DFT results

When BaCl2 (Pnma) (-1.2% biaxial strain in the (001) plane) is calculated with HSE06@PBE, the computed min. direct gap is 6.228 eV.

When Cd1 K4 P2 (No. 166) (in the K4ZnP2 lattice) is calculated with HSE06@PBE, the computed min. direct gap is 1.800 eV.